First-principles data

When cubic AuPd$_{2}$Mg [Fm$\bar{3}$m, no. 225] is calculated with r²SCAN, the ρ is 11.29 g/cm3, the energy relative to competing phases is 40 meV/atom, the cohesive energy (E$_{coh}$) is 3.83 eV per atom and the N(E$_{F}$) is 0.20 per eV per atom. We ran r²SCAN+rVV10 on Nb3Te2 [I4/mmm] and found that its ρ is 7.84 g/cm3, its energy relative to competing phases is -1 meV/atom, its cohesive energy (E$_{coh}$) is 5.44 eV per atom and its N(E$_{F}$) is 0.51 per eV per atom.